rMS-RPBEl run on Ba-Mg-Au compound BaMgAu [P-62m], (10-10) surface plane, 21.0 Å thick finished: work function = 1.97 eV
PET-OMAD-S (machine-learned potential) run on copper aluminum germanide (Cu12Al3Ge) [Im-3m] finished: shear modulus (Hill average) = 44.77 GPa, Young's modulus (Hill average) = 120.6 GPa, highest zone-centre vibration of the computed cell = 289.7 cm⁻¹, energy of mixing from Cu3Ge and Cu3Al in the Pm-3m structure = -0.808 meV/atom, Poisson's ratio (Hill average) = 0.347, longitudinal speed of sound in a polycrystal = 4.912 km/s
r²SCAN run on vacancy-ordered double perovskite cesium hexabromotellurate [Fm-3m], sulfur incorporated on the bromine sublattice (SBr), 1/24 substitution finished: lattice constant a = 11.02 Å, mean distance from the doped site to its nearest neighbour = 2.280 Å, change in volume per atom = -1.291 %
HSE06 run on cubic indium germanate, cobalt incorporated on the indium sublattice (CoIn), 1/8 substitution finished: calculated widest gap near the Fermi level = 1.760 eV, calculated gap between filled and empty levels = 1.760 eV, net spin moment of the cell = 4 μB, largest spin moment on one atom = 3.147 μB; vs experimental value: undoped In2Ge2O7 (C2/m): band gap = 4.43 eV
GAM run on Ti-Mo-Rh compound Ti3MoRh2 [P-3m1] (remark: doubtful: it includes the strain energy of another functional's geometry) finished: formation energy = -0.54 eV per atom
SCAN+rVV10 run on zircon-type lutetium orthovanadate finished: onset of strong absorption (10 per μm) = 3.996 eV, reflectance at 589 nm = 15.53 %, refractive index at 589 nm = 2.300, extinction coefficient at 589 nm = 0.000, refractive index at 193 nm = 2.295, extinction coefficient at 193 nm = 1.094
r²SCAN run on Pd5Au2Sb [C2/m], neutral O interstitial, 32-atom cell finished: largest shift of a host atom = 0.616 Å
HSE06 run on Mg2Sc2Ag3 [R-3m], (10-11) surface, 8.1 Å film finished: work function = 3.49 eV